Simulation summary

1. LaRhPtAl2 (P4/nmm): GGA-PBEsol DOS within ~0.4 eV of E_F 0.581 states/eV per atom
2. CaPtPdIn (F4̄3m, no. 216), Cd(Ca), 1 in 8: GGA-PBEsol DOS within ~0.4 eV of E_F 0.441 states/eV per atom